{"compound": "K2PbTeO6", "space_group": "#146", "method": "r2SCAN", "electron effective mass mn* (density of states) [mₑ]": 0.54, "300 K effective density of conduction-band states NC [cm⁻³]": 9.9e+18, "energy separation to the next conduction band [eV]": 2.85, "effective mass (holes) [mₑ]": 19, "hole density-of-states effective mass [mₑ]": 30, "NV (300 K) [cm⁻³]": 4.1e+21}
{"compound": "Ba6ON2F3", "space_group": "#12", "method": "r2SCAN", "ΔEf [eV per atom]": -2.27}
{"compound": "C10H8Cl2I2N2Pt", "space_group": "#15", "method": "r2SCAN+rVV10", "VB1–VB2 splitting [eV]": 0.00}
{"compound": "MgAl2VO6", "space_group": "P1", "method": "r2SCAN+U", "band-gap shift per unit pressure [meV/GPa]": -7.0, "calculated derivative of the band gap with respect to ln V [eV]": 1.51, "calculated volume deformation potential of the minimum direct band gap [eV]": 0.58, "normalized volume derivative of the magnetic moment, (V/M)(dM/dV)": 0.33, "bulk modulus [GPa]": 215}
{"compound": "CsCl2", "space_group": "#139", "method": "r2SCAN+rVV10 shifted to the HSE06 gap", "refractive index in the long-wavelength limit": 1.91, "clamped-ion dielectric permittivity ε(∞)": 3.66, "refractive index at 589 nm": 2.10, "long-wavelength refractive-index anisotropy": 0.896, "birefringence value (Δn) at λ = 589 nm": 1.294, "direct-transition absorption onset at α = 1 × 10⁴ cm⁻¹ [eV]": 3.23}
{"compound": "Mg4NiBi", "space_group": "#15", "method": "r2SCAN", "ΔEf [eV per atom]": -0.15}
{"compound": "Pb3Ga10GeO20", "space_group": "C2/m", "method": "r2SCAN", "single-crystal elastic constant C46 [GPa]": -0.4}
{"compound": "RhBiSb", "space_group": "P21/c", "method": "r2SCAN", "plasma frequency [eV]": 1.40, "Fermi velocity vF (rms) [×10⁵ m/s]": 4.32, "resistivity–mean free path product (ρλ) [×10⁻¹⁶ Ω m²]": 114, "lowest free-carrier plasma energy [eV]": 0.95, "largest principal plasma frequency [eV]": 1.58, "product of resistivity and electron mean free path along the most favourable axis [×10⁻¹⁶ Ω m²]": 91.4}
{"compound": "Ra2AsCl", "space_group": "#166", "method": "r2SCAN+rVV10", "ΔEf [eV per atom]": -1.90}
{"compound": "MgZr2Ir2", "space_group": "#127", "method": "r2SCAN", "closest Zr–Ir contact distance [Å]": 2.73, "closest Mg–Ir contact distance [Å]": 2.99}
{"compound": "CaAlF5", "space_group": "#14", "method": "r2SCAN", "c-axis electron effective mass [mₑ]": 0.57, "electron effective mass along b [mₑ]": 0.58, "effective mass of electrons normal to the (100) plane [mₑ]": 0.59}
{"compound": "PbTmInCl6", "space_group": "#163", "method": "r2SCAN+rVV10", "electron mass m* in the basal (ab) plane [mₑ]": 1.1, "c-axis electron effective mass [mₑ]": 2.5}
{"compound": "AmZrO3", "space_group": "#62", "method": "r2SCAN", "average electron effective mass [mₑ]": 0.86}
{"compound": "Pd3Ga2Al8", "space_group": "Cmmm", "method": "r2SCAN", "average net Bader charge per Pd atom [e]": -2.60, "average net Bader charge per Ga atom [e]": -2.29, "average net Bader charge per Al atom [e]": 1.55}
{"compound": "Ti8NiAu3", "space_group": "#123", "method": "r2SCAN", "remark": "metallic, and in good metals electrons carry most of the heat", "K/G": 2.47, "longitudinal elastic wave velocity (vl) [km/s]": 5.09, "shear-wave speed cs [km/s]": 2.61, "average speed of sound [km/s]": 2.92, "Debye temperature TD [K]": 343, "glass limit of κ_lat [W/m-K]": 0.89}
{"compound": "La4CN", "space_group": "#10", "method": "r2SCAN+rVV10", "site-projected magnetic moment of C [μB]": -0.03}